Simulation summary

Crystal  System  Theory  Remark  Result
α-cristobalite SiO2(101) with 4.9 single Si-OH groups per nm²  reaction O-Hf(MeCp)2(OMe)* + O3 → O-Hf(MeCp)(OMe)(MeCpO3)* (oxidant's insertion; following O-H* + Hf(MeCp)2Me(OMe) → O-Hf(MeCp)2(OMe)* + CH4; the grafted Hf is bonded to one O of the surface), A = 1.63 nm² per surface cell  rev-vdW-DF2//r2SCAN+rVV10  not checked against measurements  adsorption energy before reaction (negative if bound) -0.64 eV; reaction energy (from the separated reactants to the product) -0.88 eV; reaction energy (from the separated reactants to the product, at the best site found) -1.23 eV
H-terminated Si(110) except at the reaction site  reaction Ge2H6(g) → GeH3* + GeH3* (dissociative adsorption) at two top atoms that surface each other across a trough (bare Si and bare Si), A = 1.25 nm² per surface cell  RPBE//r2SCAN+rVV10  not checked against measurements  adsorption energy before reaction (negative if bound) 0.24 eV; reaction energy (from the separated reactants to the product) -1.52 eV